{"compound": "hydrogenated a-SiC containing 42 atom % H (Si40C44H60 supercell)", "system": "reaction Si-Si + H2S → Si-SH + H-Si of one molecule with one Si-Si bond, at one 2.21 Å bond picked for a low transition state, with the attacked Si bonded to 1 H, 2 C and 1 Si, and the leaving Si to 3 C and 1 Si at angles of 88°, 100° and 115° to the bond", "method": "r²SCAN+rVV10", "remark": "barely checked against measurements; the glass is a bond-switching model; other bonds change too; probably about 0.2 eV too low, to judge by coupled cluster on molecules; the attacked bond doesn't fully break", "reaction barrier measured from the free molecule and the empty glass [eV]": 1.13, "reaction barrier measured from the molecule's most stable state beside the bond [eV]": 1.08}
{"compound": "amorphous Si2N2O", "system": "reaction Si-N + CH3OH → Si-OCH3 + H-N of one molecule with one Si-N bond, at one 1.69 Å bond picked as typical, with the attacked Si bonded to 1 O and 3 N, and the leaving N to 3 Si at angles of 90° and 156° to the bond", "method": "r²SCAN on r²SCAN+rVV10 geometries", "remark": "barely checked against measurements; a learned potential made the glass; probably about 0.2 eV too low, to judge by coupled cluster on molecules; the attacked bond doesn't fully break", "reaction barrier measured from the free molecule and the empty glass [eV]": 3.72}
{"compound": "amorphous SiOₓ with x = 1.75 (modelled as Si40O70)", "system": "reaction Si-O + HBr → Si-Br + H-O of one molecule with one Si-O bond, at one 1.65 Å bond picked for a low transition state, with the attacked Si bonded to 3 O and 1 Si, and the leaving O to 2 Si at an angle of 135° to the bond", "method": "r²SCAN on r²SCAN+rVV10 geometries", "remark": "barely checked against measurements; the glass is a bond-switching model; probably about 0.2 eV too low, to judge by coupled cluster on molecules", "reaction barrier measured from the free molecule and the empty glass [eV]": 0.63, "reaction barrier measured from the molecule's most stable state beside the bond [eV]": 0.47}
{"compound": "a-GeSe", "system": "reaction Ge-Se + HCl → Ge-Cl + H-Se of one molecule with one Ge-Se bond, at one 2.55 Å bond picked for a low transition state, with the attacked Ge bonded to 2 Se, and the leaving Se to 2 Ge at an angle of 107° to the bond", "method": "r²SCAN on r²SCAN+rVV10 geometries", "remark": "barely checked against measurements; a learned potential made the glass; probably about 0.2 eV too low, to judge by coupled cluster on molecules; the attacked bond doesn't fully break", "reaction barrier measured from the free molecule and the empty glass [eV]": 0.61, "reaction barrier measured from the molecule's most stable state beside the bond [eV]": 0.27}
{"compound": "amorphous GeS2", "system": "reaction Ge-S + H2 → Ge-H + H-S of one molecule with one Ge-S bond, mean over 3 typical bonds", "method": "r²SCAN on r²SCAN+rVV10 geometries", "remark": "barely checked against measurements; a learned potential made the glass; probably about 0.2 eV too low, to judge by coupled cluster on molecules", "reaction barrier measured from the free molecule and the empty glass [eV]": 2.13, "reaction barrier measured from the molecule's most stable state beside the bond [eV]": 2.01}